transition-state theory on r2SCAN+rVV10 predicts that the reaction FC6H4NH2 → FC6H4NH2* (which only swaps a proton with the surface) on a-HfO2 with a surface OH coverage of 6.7 per nm² (1.19 nm² cell, gas at 10 Pa) (remark: this method missed its lab check on sticking probabilities; a lower path may exist; one patch of a glass that a learned potential made; the saddle may be that of another motion; the step only swaps a proton, and leaves the molecule whole) has a Arrhenius activation energy of the reaction from the adsorbed state (250 °C) of 1.13 eV, a log10 of the prefactor of the reaction from the adsorbed state in s⁻¹ (250 °C) of 13.1, a log10 of the rate constant of the reaction from the adsorbed state in s⁻¹ (250 °C) of 2.2 and a log10 of the forward rate per site in s⁻¹, ignoring the reverse reaction (250 °C) of 0.6.
PBEsol at r2SCAN's lattice gives the H_i-Si_C complex in cubic diamond (carbon) (charge -1, C3v symmetry, local vibrational mode: the 2nd highest of 2, 2-fold degenerate) a harmonic wavenumber of 1845 cm-1.
LAK predicts that BaIr2Si2 in P2_1/c (r2SCAN structure, axes b < c < a) has a product ρλ of resistivity and mean free path (constant mean free path, from the conductivity's mean over directions) of 36.4 ×10⁻¹⁶ Ω m².
r2SCAN+rVV10 predicts that a surface Ru atom (bonded to 9 Ru, and to N of the adsorbate; 1.2 Å below the adsorbate-free surface's top heavy atom) beside intact adsorbed NH2 on Ru(0001)-(2×2) with 0.25 ML of O in hcp sites (coverage 0.99 per nm²) has a shortest bond length Ru-Ru of 2.57 Å, a longest bond length Ru-Ru of 2.74 Å and a bond length Ru-N (to the adsorbate) of 2.07 Å.
scalar-relativistic MP2 gives an isolated pair of neutral Na and V atoms (lowest electronic state found, head-on collision, by centre-of-mass energy) (remark: not checked against measurements) a distance of closest approach (at 10 eV) of 1.406 Å, a distance of closest approach (at 30 eV) of 1.149 Å, a distance of closest approach (at 100 eV) of 0.860 Å, a distance of closest approach (at 300 eV) of 0.606 Å, a distance of closest approach (at 1000 eV) of 0.4109 Å and a distance of closest approach (at 3000 eV) of 0.2576 Å.
transition-state theory on rev-vdW-DF2//r2SCAN+rVV10 predicts that the reaction O-H* + Hf(OtBu)4 → O-Hf(OtBu)3* + tBuOH (Hf(OtBu)4 = tetrakis(tert-butoxo)hafnium) on m-ZrO2(-111) hydroxylated with 4.5 bridging OH nm⁻² (1.33 nm² cell, gas at 10 Pa) (remark: this method missed its lab check on sticking probabilities) has a log10 of the reverse rate constant in s⁻¹ (250 °C) of 13.0 and a log10 of the reaction probability per collision (250 °C) of 0.0.
PBEsol ΔSCF on r2SCAN+rVV10 geometries predicts that a surface Co atom (bonded to 9 Co, and to Mg of the adsorbate; level with the adsorbate-free surface's top heavy atom; one of 3 alike) beside reacted MgCp2 (split into C5H5Mg (on Co) and C5H5 (on Co)) on pristine Co(0001) (coverage 1.19 per nm²) (remark: its lab check passed, but had no case like this; other products may be lower; about the mean of a spin-split line) has a core-level Co 2p3/2 binding-energy shift (relative to the substrate's own line) of -0.13 eV.
HSE06 on r2SCAN geometries gives an O atom (bonded to 1 In and 2 Ga; 2.50 Å from the defect) at an O vacancy holding two H (charge 0; as two H on metals; the missing O was bonded to 1 In, 1 Ga and 1 Zn; nearest metals Zn at 2.1 Å, In at 2.1 Å, Zn at 2.7 Å, Ga at 3.0 Å and Ga at 3.1 Å) in amorphous InGaZnO4 (cooled at 3 K/ps) (remark: such values missed their lab check; a learned potential made the glass) a quadrupole coupling C_Q of ¹⁷O of 5.72 MHz.
r²SCAN predicts that N on O's site in amorphous In-Ga-Zn oxide (In:Ga:Zn = 1:1:2) (at an O site originally bonded to Ga at 1.92 Å, Zn at 1.94 Å, Zn at 2.03 Å, In at 2.20 Å) (remark: a learned potential made the glass; not checked against measurements, and a related check on crystals missed; a single hole may be bound too weakly; one site in one model) has a transition level below conduction band (+1/0) of 0.90 eV, a transition level below conduction band (0/-1) of 0.63 eV, a transition level above valence band (+1/0) of 0.45 eV and a transition level above valence band (0/-1) of 0.72 eV.
DD-RSH-CAM predicts that Cr on Si's site in α-quartz SiO2 in P3221 (remark: less sure for a partly filled d or f shell; the host's gap may be too wide; this method missed its lab check) has a transition level above valence band (+1/0) of 2.03 eV, a transition level below conduction band (+1/0) of 8.89 eV, a transition level above valence band (0/-1) of 5.67 eV, a transition level below conduction band (0/-1) of 5.25 eV, a transition level above valence band (-1/-2) of 9.29 eV and a transition level below conduction band (-1/-2) of 1.63 eV.
LAK on r2SCAN geometries gives 4.5×10²⁰ cm⁻³ B-doped SiC (polytype 3C, F-43m, C-site dopant fraction 0.926%) (periodic array of neutral dopants, at the undoped r2SCAN lattice, no spin-orbit coupling) (remark: not checked against measurements; its carriers are neither clearly free nor bound) a magnetic moment per dopant of 0.86 μB, a magnetic moment on B of 0.12 μB and a magnetic moment on B's neighbors of 0.07 μB.
r2SCAN with HSE06 band edges predicts that Co on Si's site in 3C-SiC in F-43m (in the growth that favours it most, with chemical potentials relative to the elements of -0.4 eV for Co and -0.59 eV for Si) (remark: not checked against measurements) has a formation energy with Fermi level at valence band top (charge +1) of 2.40 eV, a formation energy with Fermi level at valence band top (charge 0) of 3.81 eV, a formation energy with Fermi level at valence band top (charge -1) of 5.64 eV, a formation energy with Fermi level at valence band top (charge -2) of 7.94 eV and a formation energy with Fermi level in mid gap of 3.51 eV.
r2SCAN with half a core hole gives an O atom (neighbours Ga at 1.87 Å (which has 4 O), Zn at 2.01 Å (4 O), In at 2.09 Å (5 O); 2.37 Å from the defect) at an O vacancy (charge +2; the missing O was bonded to 2 In and 1 Zn; nearest metals Zn at 2.1 Å, In at 2.4 Å, In at 2.4 Å, Zn at 3.0 Å and In at 3.3 Å) in amorphous oxide with a metal composition of In:Ga:Zn = 5:1:6 (1 eV broadening, energy scale calibrated to ZnO's measured peak) (remark: such values missed their lab check; a learned potential made the glass; includes a lasting rearrangement of the glass) an onset of the O K-edge absorption (where the cross-section reaches 0.25 Mb) of 531.42 eV, a centroid of the O K-edge absorption (over 528 to 548 eV) of 538.67 eV, a peak energy of the O K-edge absorption (1st of 3 peaks) of 532.8 eV, a peak energy of the O K-edge absorption (2nd of 3 peaks) of 537.7 eV and a peak energy of the O K-edge absorption (3rd of 3 peaks) of 544.0 eV.
transition-state theory on rev-vdW-DF2//r2SCAN+rVV10 predicts that the reaction Ru(EtCp)(dmpd) → C14H19Ru* + H* (by C-H scission; Ru(EtCp)(dmpd) = (2,4-dimethylpentadienyl)(ethylcyclopentadienyl)ruthenium) on Cu2O(100) with 5.6 bridging OH/nm² (model of native copper oxide) (1.43 nm² cell, gas at 10 Pa) (remark: this method missed its lab check on sticking probabilities; crowded by its periodic images; with estimated vibrations) has a log10 of the rate constant of the reaction from the adsorbed state in s⁻¹ (250 °C) of -1.7.
RPBE on rescaled r2SCAN geometries predicts that a free-standing (110) slab, 0.95 nm thick, of iridium in Fm-3m (7 atomic layers) (remark: not checked against measurements) has an excess energy over the bulk crystal (0 K) of 0.501 eV/atom and an excess energy per nominal surface area (0 K) of 2.63 J/m².
RPBE on r2SCAN geometries predicts that slip by [10-1] on (010) in TiSi2 in Cmcm (between atomic planes 1.58 Å apart, axes a < c < b) (remark: not checked against measurements) has a unstable stacking fault energy (also relaxed sideways) of 1527 mJ/m².
PBEsol gives the band of the bend of GeH bonded to Ge and two Si (2 modes per cell) at the reacting site after the step SiH3CH3(g) → SiH2CH3* + H* (at the two atoms of one dimer (bare Ge and bare Ge)) on H/Si(001)-(2×1) (fully covered apart from the reacting sites) (2.4 nm² cell) (remark: not checked against measurements; the product may have lower forms) an infrared intensity (per cell, field normal to the surface) of 0.5 km/mol.
rev-vdW-DF2 predicts that an ordered monolayer of the sulfonic acid C18H38O3S (R-SO3H → RSO3* + ½ H2, R = octadecyl) on pristine Cu(100) (4.51 molecules per nm², 2 per cell) (remark: this kind of calculation missed its lab check) has a monolayer thickness (from the uncoated surface's top atom to the molecules', not counting H) of 21.8 Å.
r²SCAN predicts that an O vacancy with one H inside, in amorphous InZnO (cation ratio In:Zn = 1:3) (mean over sites) (remark: a learned potential made the glass; not checked against measurements; in r2SCAN it would probably ionise first at some sites) has a lowest single-hop barrier (charge +1, from H on metal to a hydroxyl) of 1.16 eV.
RPBE//r2SCAN+rVV10 predicts that the etch step (*N)3Si(NH2) + HF(g) → (*N)2SiF(NH2) + *NH (HF breaking the Si-N back bond) on NH2/NH-terminated a-Si3N4 (4.3 NH2 nm⁻², 4.3 NH nm⁻²) (at the Si that starts bonded to N at 1.72, N at 1.75, N at 1.77 and N at 1.77 Å, whose 1.77 Å bond breaks, 1.16 nm² cell) (remark: not checked against measurements; one patch of a glass that a learned potential made; one site of one small amorphous model; the surface is metastable, as it has a lower form) has an adsorption energy before reaction (negative if bound) of -0.64 eV.
RPBE + transition-state theory with a kT/h prefactor predicts that oxygen vacancy near the a-SiO2/a-InGaZnO4 interface (2.2 Å into the amorphous InGaZnO4 from interface 1, total charge 0, reaction: the O vacancy + H2 → 2 H on its cations) (remark: one path at one site in one model; may include a change elsewhere in the stack; not checked against measurements) has a log10 of the zero-point-corrected forward rate per second (at 125 °C) of 5.5, a log10 of the zero-point-corrected forward rate per second (at 400 °C) of 8.7, a log10 of the zero-point-corrected reverse rate per second (at 125 °C) of 5.9 and a log10 of the zero-point-corrected reverse rate per second (at 400 °C) of 9.0.
LAK on r2SCAN geometries predicts that an O atom (bonded to 4 In at 2.10 to 2.30 Å) in amorphous oxide with a metal composition of In:Ga:Zn = 3:1:2 (defect-free, quenched sample 2) (remark: such values missed their lab check; a learned potential made the glass) has a quadrupole coupling C_Q of ¹⁷O of 1.57 MHz.
rev-vdW-DF2 predicts that Cl-covered CoAl(110) surface with Al/Co termination (atomic Cl adlayer) (0.91 nm² cell) (remark: not checked against measurements) has a mean formation energy per adsorbate (1.1 per nm², against Cl2(g)) of -2.40 eV, a mean formation energy per adsorbate (3.3 per nm², against Cl2(g)) of -2.44 eV, a mean formation energy per adsorbate (4.4 per nm², against Cl2(g)) of -2.47 eV, a mean formation energy per adsorbate (6.6 per nm², against Cl2(g)) of -2.24 eV, a mean formation energy per adsorbate (7.7 per nm², against Cl2(g)) of -2.13 eV and a mean formation energy per adsorbate (8.8 per nm², against Cl2(g)) of -2.09 eV.
r2SCAN+rVV10 predicts that (cyclopentadienyl)tris(dimethylamido)hafnium adsorbed on a full inhibitor layer of (dimethylamino)trimethylsilane (bound by SiMe3(NMe2) → SiC5H14N* + ½ H2; 2.0 per nm²) on bare W(110) surface (1.48 nm² cell) (remark: not checked against measurements) has a molecular adsorption energy (negative if bound) of -0.68 eV.